Calculated properties

crystal & method & remark & work of separation [J/m2] \\
\hline
tetragonal GeO2 (100) with a fcc Al (100) overlayer, coincidence cell 2 & r2SCAN+rVV10 & this method failed a lab check: work of separation & 2.53 \\